Computed values

anatase TiO2 with 1 Sr for Ti and 2 Ta for Ti in 16 formula units, lowest arrangement found, stress-free, space group C2, the ideal anatase cell's axes a ≤ b by DFT (PBEsol) (remark: not checked against measurements; includes local shifts around the defects) -> mean Ti polar displacement along the a axis 0.002 Å, mean Ti polar displacement along the b axis 0.002 Å, average polar shift of Ti in the c direction 0.000 Å, P_ion (formal charges) 1.7 μC/cm2
gaseous MgCl(SH), name: chloro(sulfanyl)magnesium by ωB97X-D3(BJ) -> Mg partial atomic charge (Hirshfeld) 0.66 e, Cl partial atomic charge (Hirshfeld) -0.36 e, total Hirshfeld charge of the mercapto group -0.29 e
cubic Co (cobalt) (#225), F interstitial defect (F_{i}), ferromagnetic state, in equilibrium with 1 bar HF and 1 bar H2, in the absence of compound formation by RPBE (remark: not checked against measurements) -> log10 of the fluorine solubility (atoms per host atom) at 100 °C -59.1, log10 of the fluorine solubility (atoms per host atom) at 400 °C -34.7, log10 of the fluorine solubility (atoms per host atom) at 800 °C -23.3
fluorinated silicate glass (SiOF) containing 7 at.% F (Si36F8O68 cell), one H2O molecule, in the ring of 11 Si and 11 O forming one cell's limiting constriction, whose centre lies 1.96 Å from the nearest atom of the undistorted network, shortest contact 2.30 Å for H···O by PBE0-D3(BJ) on r²SCAN+rVV10 geometries (remark: not checked against measurements; the glass is a bond-switching model) -> permeation barrier (highest point on the lowest-barrier path through the glass, relative to the free gas) 0.06 eV, percolation barrier for diffusion through the glass, measured from the deepest site 0.48 eV
amorphous indium zinc oxide with an atomic In:Zn ratio of 1:1, O atom (neighbours Zn at 1.94 Å (which has 4 O), In at 2.05 Å (5 O), Zn at 2.16 Å (4 O), In at 2.23 Å (6 O); 2.89 Å from the defect) at an O vacancy holding one H (charge +1; as H on metal; the missing O was bonded to 1 In and 3 Zn; nearest metals Zn at 1.9 Å, Zn at 2.0 Å, Zn at 2.2 Å, In at 2.4 Å and Zn at 3.0 Å) by r²SCAN ΔSCF (remark: not checked against measurements; a learned potential made the glass; without the cell's charged background, about 0.2 eV higher per unit of positive charge) -> ΔBE(O 1s) relative to the O mean in the defect-free film -0.20 eV
free-standing (011) slab of polar orthorhombic (Pca21) ZrO2 with 8 cation layers, polar axis along c, 3 HF adsorbed on each surface per 38 Å² cell by PBEsol on r²SCAN+rVV10 geometries (remark: not checked against measurements; includes the effect of the field from its faces' net charge) -> slab energy in excess of the bulk crystal and free HF at 0 K, divided by the total area of both surfaces -0.735 J/m^2, relative energy (references: bulk monoclinic P21/c and free HF, 0 K) -164.6 meV per cation
the gas-phase dissociative electron attachment e⁻ + SeF3 → SeF2 + F⁻ by r²SCAN-D4//ωB97X-D3(BJ) (remark: not checked against measurements) -> thermodynamic threshold energy at 0 K -0.28 eV
amorphous Ga2O3, O atom (bonded to 3 Ga; 2.94 Å from the defect) at an O vacancy (charge 0; the missing O was bonded to 3 Ga; nearest metals Ga at 1.6 Å, Ga at 1.6 Å, Ga at 1.9 Å, Ga at 3.4 Å and Ga at 3.5 Å) by LAK on r²SCAN geometries (remark: such values missed their lab check; a learned potential made the glass; the sign means little, as η is near 1) -> C_Q (e²qQ/h) of ¹⁷O 3.98 MHz